First-principles data

La8As2O8Se [C2/m]
functional: r2SCAN+rVV10
volumetric mass density: 5.86 g/cm^3
decomposition energy (negative if stable): 68 meV atom⁻¹
atomisation energy per atom: 6.63 eV per atom

monoclinic KNaCu6S4 [C2/m]
functional: r2SCAN+rVV10
volumetric mass density: 4.75 g/cm^3
decomposition energy (negative if stable): 24 meV atom⁻¹
atomisation energy per atom: 3.80 eV per atom

monoclinic Rb22Ca5O16 [Pm]
functional: r2SCAN
volumetric mass density: 3.87 g/cm^3
decomposition energy (negative if stable): 48 meV atom⁻¹
atomisation energy per atom: 3.20 eV per atom

monoclinic RbKSnSi3As6 [C2/c]
functional: r2SCAN
volumetric mass density: 3.95 g/cm^3
decomposition energy (negative if stable): 26 meV atom⁻¹
atomisation energy per atom: 3.33 eV per atom

TaAu2 [Cmcm]
functional: r2SCAN+rVV10
volumetric mass density: 18.71 g/cm^3
decomposition energy (negative if stable): 45 meV atom⁻¹
atomisation energy per atom: 5.38 eV per atom
electronic density of states at the Fermi level N(EF): 0.38 per eV per atom

trigonal Li2Ag4Te3 [P-3m1]
functional: r2SCAN+D4
volumetric mass density: 6.34 g/cm^3
decomposition energy (negative if stable): 40 meV atom⁻¹

trigonal HgBi2 [P-3m1]
functional: r2SCAN+rVV10
volumetric mass density: 10.64 g/cm^3
decomposition energy (negative if stable): 59 meV atom⁻¹
atomisation energy per atom: 1.86 eV per atom
electronic density of states at the Fermi level N(EF): 0.28 per eV per atom

tetragonal ScSnTe [P4/nmm]
functional: r2SCAN
volumetric mass density: 6.38 g/cm^3
decomposition energy (negative if stable): 108 meV atom⁻¹
atomisation energy per atom: 4.04 eV per atom
electronic density of states at the Fermi level N(EF): 0.47 per eV per atom

trigonal La8Ti2Nb2W12O51 [P-3]
functional: r2SCAN
volumetric mass density: 7.38 g/cm^3
decomposition energy (negative if stable): 55 meV atom⁻¹
atomisation energy per atom: 6.77 eV per atom
electronic density of states at the Fermi level N(EF): 0.16 per eV per atom

tetragonal MnCoZn2 [I4/mmm]
functional: r2SCAN
volumetric mass density: 7.95 g/cm^3
decomposition energy (negative if stable): -8 meV atom⁻¹
atomisation energy per atom: 2.86 eV per atom
electronic density of states at the Fermi level N(EF): 0.28 per eV per atom

rhombohedral PbGeSe2 [R3m]
functional: r2SCAN+rVV10
volumetric mass density: 7.09 g/cm^3
decomposition energy (negative if stable): 68 meV atom⁻¹
atomisation energy per atom: 3.53 eV per atom

cubic Zr3AlSi2N [Fd-3m]
functional: r2SCAN
volumetric mass density: 5.63 g/cm^3
atomisation energy per atom: 5.95 eV per atom
electronic density of states at the Fermi level N(EF): 0.488 per eV per atom

Cd2SbI [Pna21]
functional: r2SCAN+rVV10
volumetric mass density: 5.32 g/cm^3
atomisation energy per atom: 2.00 eV per atom

tetragonal TiNb2C3 [I4/mmm]
functional: r2SCAN
volumetric mass density: 6.84 g/cm^3
decomposition energy (negative if stable): 7 meV atom⁻¹
atomisation energy per atom: 7.51 eV per atom
electronic density of states at the Fermi level N(EF): 0.32 per eV per atom

tetragonal Ba4Pb2Ti4SnNb4O24 [P-42m]
functional: r2SCAN
volumetric mass density: 6.57 g/cm^3
atomisation energy per atom: 6.21 eV per atom
electronic density of states at the Fermi level N(EF): 0.20 per eV per atom

cubic Al3(As4O6)(AsO4)3 [P-43n]
functional: r2SCAN
volumetric mass density: 3.63 g/cm^3
decomposition energy (negative if stable): 21 meV atom⁻¹
atomisation energy per atom: 4.76 eV per atom